Simulation summary

With HSE06, we obtain for Al2 Bi1 In8 N8 Sb1 (Pm) a density of states N(E) averaged over approximately E_F ± 0.4 eV of 0.097 states/eV per atom.
With WC, we obtain for Co3 Ge1 Si1 (Cmcm) (in the ferromagnetic phase) a density of states N(E) averaged over approximately E_F ± 0.4 eV of 0.759 states/eV per atom, a spin polarization near the Fermi level of -16.90 % and a largest atomic spin magnetic moment of 0.570 μ_B.
Calculations on Nb15Mn (Cmmm) with PBEsol yield a density of states N(E) averaged over approximately E_F ± 0.4 eV of 1.250 states/eV per atom.
Calculations on Hf4 S1 Te1 (P-6m2) (P-6m2-type order, 50% pairs of dissimilar atoms) with r2SCAN-L yield a density of states N(E) averaged over approximately E_F ± 0.4 eV of 0.443 states/eV per atom.
Calculations on Cu9 Mn2 Sb1 (P4/mmm) with N12 yield a density of states N(E) averaged over approximately E_F ± 0.4 eV of 0.612 states/eV per atom, a spin polarization near the Fermi level of -49.96 % and a largest atomic spin magnetic moment of 3.467 μ_B.
With r2SCAN+rVV10, we obtain for AlGa3Sn4Se4 (Pm) (on the lattice of AlGa3Sn4Te4) a density of states N(E) averaged over approximately E_F ± 0.4 eV of 0.144 states/eV per atom.
With TASK, we obtain for Ge1 Ir1 Ta1 (P-42m) a density of states N(E) averaged over approximately E_F ± 0.4 eV of 0.112 states/eV per atom.
With r2SCAN, we obtain for Rh1 Sn2 (Cmce) (uniaxial strain ∥ [100]: -1%) (remark: doubtful: the average over energy may be far from the value at the Fermi level itself, and can even change the other way) a density of states N(E) averaged over approximately E_F ± 0.4 eV of 0.356 states/eV per atom.